Al(CH3)2Cl + GeH3 → Al(CH3)2 + GeH3Cl (abstraction, gas phase) / r2SCAN-D4//ωB97X-D3(BJ) / reaction enthalpy at 298 K: 105.4 kJ/mol
Si(CH3)4 + CH3CH2OH → Si(CH3)3(OCH2CH3) + CH4 (gas-phase protonolysis) / r2SCAN-D4//ωB97X-D3(BJ) / reaction enthalpy at 298 K: -111.9 kJ/mol
metathesis reaction ScH2Cl + AlH3 → ScH3 + AlH2Cl in the gas phase / r2SCAN-D4//ωB97X-D3(BJ) (remark: not checked against measurements) / reaction enthalpy at 298 K: 71.1 kJ/mol
oxidative addition reaction CoCl2 + CH4 → CoH(CH3)Cl2 in the gas phase / CCSD(T)//ωB97X-D3(BJ) (remark: the same calculation in ωB97M-V missed its lab check on transition metals' reaction enthalpies; spin-contaminated; a species has a lower, rearranged form) / reaction enthalpy at 298 K: 169.2 kJ/mol
metathesis reaction Pt(CH2CHCH2)2 + GeH4 → PtH(CH2CHCH2) + GeH3CH2CHCH2 in the gas phase / CCSD(T)//ωB97X-D3(BJ) (remark: not checked against measurements) / reaction enthalpy at 298 K: 122.8 kJ/mol
metathesis reaction Ti(CH3)Cl3 + AlI3 → Ti(CH3)Cl2I + AlClI2 in the gas phase / PBE0-D3(BJ)//ωB97X-D3(BJ) (remark: not checked against measurements) / reaction enthalpy at 298 K: 5.4 kJ/mol
the gas-phase ligand exchange SnH(CH3)3 + AlH3 → SnH2(CH3)2 + AlH2(CH3) / CCSD(T)//ωB97X-D3(BJ) (remark: not checked against measurements) / reaction enthalpy at 298 K: -14.2 kJ/mol
WBr4F + HF → WBr3F2 + HBr (gas-phase protonolysis) / CCSD(T)//ωB97X-D3(BJ) (remark: the same calculation in ωB97M-V missed its lab check on transition metals' reaction enthalpies; strong spin-orbit coupling is left out) / reaction enthalpy at 298 K: -6.9 kJ/mol
WH2F4 + H2 → WH3F3 + HF (gas-phase protonolysis) / ωB97M-V//ωB97X-D3(BJ) (remark: this method missed its lab check on transition metals' reaction enthalpies) / reaction enthalpy at 298 K: 70.1 kJ/mol / Gibbs energy of reaction at 100 °C and 1 bar: 56.3 kJ/mol / Gibbs energy of reaction at 200 °C and 1 bar: 52.8 kJ/mol / Gibbs energy of reaction at 300 °C and 1 bar: 49.4 kJ/mol / Gibbs energy of reaction at 400 °C and 1 bar: 46.2 kJ/mol
the gas-phase ligand exchange WH2Cl4 + SiH4 → WH3Cl3 + SiH3Cl / CCSD(T)//ωB97X-D3(BJ) (remark: not checked against measurements) / reaction enthalpy at 298 K: -45.6 kJ/mol
the gas-phase ligand exchange GeH3CH3 + Al(CH3)3 → GeH2(CH3)2 + AlH(CH3)2 / PW6B95-D3(BJ)//ωB97X-D3(BJ) (remark: not checked against measurements) / reaction enthalpy at 298 K: 14.9 kJ/mol
the gas-phase protolysis PtCl2(CO)2 + CH3SH → Pt(CH3S)Cl(CO)2 + HCl / PW6B95-D3(BJ)//ωB97X-D3(BJ) (remark: the same calculation in ωB97M-V missed its lab check on transition metals' reaction enthalpies) / reaction enthalpy at 298 K: -4.3 kJ/mol
silylation channel of the gas-phase Ti(CH3)Cl3 + Si2Cl6 reaction leading to Ti(SiCl3)(CH3)Cl2 + SiCl4 / ωB97M-V//ωB97X-D3(BJ) (remark: not checked against measurements) / reaction enthalpy at 298 K: 76.4 kJ/mol / Gibbs energy of reaction at 100 °C and 1 bar: 72.5 kJ/mol / Gibbs energy of reaction at 200 °C and 1 bar: 72.0 kJ/mol / Gibbs energy of reaction at 300 °C and 1 bar: 71.5 kJ/mol / Gibbs energy of reaction at 400 °C and 1 bar: 71.2 kJ/mol
metathesis reaction Ga(C2H5)2(CH3) + Al(CH3)3 → Ga(C2H5)(CH3)2 + Al(C2H5)(CH3)2 in the gas phase / PW6B95-D3(BJ)//ωB97X-D3(BJ) (remark: not checked against measurements) / reaction enthalpy at 298 K: 2.6 kJ/mol